DFT results

r2SCAN meta-GGA predicts that Sn$_{2}$AlNbO$_{6}$ [Pmm2] has a calculated bandgap of 1.30 eV.